Computed values

HSE06 gives CuAlSeS (Pm) (remark: doubtful: it includes the strain energy of another functional's geometry) an enthalpy of mixing ΔH_mix from the P42/m end members CuAlSe2 and CuAlS2 of 1.319 meV/atom.